crystal & space group & case & theory & largest Al–ligand distance in the first coordination shell [angstrom] & relative volume variation [%] \\
\hline
YScAl2N4 & Cmmm & at 4 GPa & DFT (PBE) & 2.223 & -1.976 \\